When calcium manganese nitride (Ca₃Mn₂N₄) [No. 12] (spins ferromagnetic) is calculated with DFT (PBEsol), the mean atomic volume is 12.8 Å³ per atom.
When LiLa₂AuO₂Se₂ [No. 115] is calculated with MACE-MPA-0+D3(BJ) (machine-learned potential), the frequency of the lowest Γ-point optical mode (negative values denote imaginary frequencies) is 30.70 cm⁻¹.
We ran WC on Ta5Sb [P-62m] and found that its density of states N(E) averaged over approximately EF ± 0.2 eV is 0.948 states/eV per atom.
We ran r2SCAN meta-GGA on ruthenium nitride (RuN₄) [No. 2] (remark: doubtful: the average over energy may be far from the value at the Fermi level itself, and can even change the other way) and found that its density of states N(E) averaged over approximately EF ± 0.2 eV is 0.262 states/eV per atom.